When chalcopyrite silver gallium telluride is calculated with r²SCAN+rVV10, the theoretical density is 5.95 g/cm3, the energy above the convex hull of competing phases is -27 meV per atom and the crystal binding energy relative to isolated atoms is 3.09 eV per atom. When it is measured, the density is 6.05 g/cm³ (chalcopyrite, X-ray) and the cohesive energy is 2.81 eV per atom (mass spectrometry). When Mn2FeCr3O8 (R-3m) is calculated with r²SCAN+U (remark: without LO-TO splitting), the highest phonon wavenumber at q = 0 (without LO–TO splitting) is 664 cm⁻¹. We ran an independent-particle absorption spectrum (r²SCAN, shifted to HSE06's gap) on LiCu5I6 (C2) and found that its computed energy of the absorption threshold above the fundamental gap is 0.04 eV, its birefringence (λ = 589 nm) is 0.003 and its index of refraction at 589 nm is 2.30. When La₂Si₃ (Imm2, #44) is calculated with r²SCAN+rVV10, the G is 34 GPa and the elastic modulus is 87 GPa. When Ru5Rh4 (I4/mmm) is calculated with r²SCAN+rVV10, the G is 203 GPa and the elastic modulus is 503 GPa. When Dy₅Co₂Au (I4/mcm, #140) is calculated with r2SCAN, the G is 12 GPa and the elastic modulus is 34 GPa. When a (211)-oriented scheelite-type lutetium orthovanadate surface (I4₁/a, #88) is calculated with r2SCAN, the specific surface energy is 1.06 J m-2. We ran r²SCAN+DMFT at 600 K with no U on the anions, paramagnetic, at long wavelengths on α-nickel molybdate and found that its n(ω→0) from DMFT is 2.28. We ran r2SCAN on Ti₃NbAl₂ (P3̄m1, #164) and found that its G is 68 GPa and its elastic modulus is 175 GPa. When AgHgTeCl (Pbam, #55) is calculated with strained cells' stresses (r²SCAN+rVV10), the longitudinal modulus M passed to AMSET is 31 GPa. When Ca₃GaN₃ (C2/m, #12) is calculated with HSE06, on the structure from r²SCAN, of the electrons alone, at long wavelengths, the HSE06 birefringence is 0.075 and the refractive index from the HSE06 hybrid functional is 2.319. We ran r2SCAN on a (110)-oriented Rb₄RuO₅ surface (C2, #5) (remark: may be polar) and found that its specific surface energy is 0.38 J m-2.